Calculated properties

r2SCAN predicts that sodium manganese sulfide (NaMn2S4) (#10) has a Js of 0.002 T and a spin polarization at the Fermi level of -1 %.

r2SCAN gives CsCl-type iron rhodium a Js of 1.91 T and a spin polarization at the Fermi level of -83 %. Experiment gives FeRh (Pm-3m) a saturation moment per atom of 1.85 μB (CsCl-type, polycrystal, 52.0 at.% Rh; high-temperature ferromagnetic phase, extrapolated to 0 K, magnetization).

r2SCAN gives Gd7Rh3 (P63mc) a Js of 2.37 T and a spin polarization at the Fermi level of 49 %.

r2SCAN+U gives thallium lead plutonium oxide (Tl2PbPu3O12) (#2) a Js of 0.077 T.